First-principles data

- MgSiSb₂ (Pna2₁, #33): GGA-PBEsol density 4.083 g/cm³, mean distance to the nearest neighbour 2.629 Å, lattice constant a 7.471 Å, lattice constant b 8.957 Å, lattice constant c 7.193 Å, mean distance from the Sb site to its 2 nearest neighbours 2.585 Å